* LuSe2 (Immm): vdW-DF-cx net magnetic moment μ 0.00 μ_B/atom
* CdGe2I6 (R-3), carriers: holes: hybrid DFT (HSE06) mh* in the lightest direction (HSE06) 1.48 mₑ, mh* in the heaviest direction (HSE06) 2.44 mₑ, assured hole density-of-states effective mass (HSE06) 6.04 mₑ, hole Fermi surface complexity factor (HSE06) 6.7, assured hole Fermi surface complexity factor (HSE06) 6.7, minimum same-k energy spacing between the topmost valence band and the next near the valence band maximum in HSE06 0.19 eV
* Ag7O12S (F-43m): DFT (r2SCAN) crystallographic density Dx 6.57 g/cm³, cohesion energy 3.25 eV per atom, DOS(EF) 0.254 per eV per atom
* AlNb3Mg2B12 (P6/mmm): DFT (r2SCAN) net magnetic moment μ 0.00 μ_B/atom
* KIr3Te8 (P-1): DFT (r2SCAN) cell volume per atom 29.8 Å^3/atom
* NaCa2Ta2NbN6 (C2/m): DFT (r2SCAN) formation energy -1.30 eV per atom
* Zn4Al13O26N2F (P-1): r2SCAN+rVV10 formation energy -2.72 eV per atom
* ordered CdSn0.5Si0.5As2 (I-4): HSE06 with spin-orbit coupling where it matters, averaged at 300 K, over all directions avg. mh* at the HSE06 level 0.44 mₑ
* CuHg2AlTe4 (I-42m), temperature: 600, bands: hse06, carriers: holes, doping: 19: AMSET without the carriers' screening of phonons (r2SCAN's bands fitted to HSE06's, with spin-orbit coupling) hole mobility at 600 K (AMSET) 28 cm²/Vs, μh (AMSET, 600 K, second-best axis) 28 cm²/Vs, POP share of the total hole scattering rate at 600 K (pure crystal) 96 %, hole POP scattering rate at 600 K (undoped crystal) 118.8 per ps, hole mobility at p = 10¹⁹ cm⁻³ and 600 K (AMSET) 24 cm²/Vs, hole conductivity σp from AMSET (10¹⁹ holes/cm³, 600 K) 39 S/cm
* Au2PdV2N (P-3m1): DFT (r2SCAN) net magnetic moment μ 0.00 μ_B/atom
* Ti6Sb2O (P-3m1): r2SCAN, from the Fermi surface mean free-carrier plasma frequency ωpl 2.74 eV
* NiFe2TaTi2As3 (I-4m2): DFT (r2SCAN) formation energy -0.63 eV per atom
* GaCsBr4 (Pnma): DFT (r2SCAN) formation energy -1.43 eV per atom
* BeMn3Si4 (P4/mmm): DFT (PBEsol) net magnetic moment μ 0.00 μ_B/atom
* alpha-SnSe: hybrid DFT (HSE06) electron complexity factor (HSE06) 2.4, smallest principal electron effective mass (HSE06) 0.17 mₑ, maximum eigenvalue of the electron effective mass tensor at the HSE06 level 0.46 mₑ, smallest HSE06-calculated vertical energy difference between the electron band and the next band near the CB edge 0.74 eV, assured electron complexity factor (HSE06) 2.4, assured electron density-of-states effective mass (HSE06) 0.39 mₑ
* Re2Ta2Ti (001) (I4/mmm): DFT (PBEsol) surface energy γ 3.15 J/m^2